Calculated properties

| crystal | symmetry | method | remark | mixing enthalpy with respect to Pmn21 Li3NbO4 and Pmn21 Li3TaO4 [meV/atom] |
|---|---|---|---|---|
| Li6TaNbO8 | Pm | DFT (LDA) | doubtful: it includes the strain energy of another functional's geometry | 0.060 |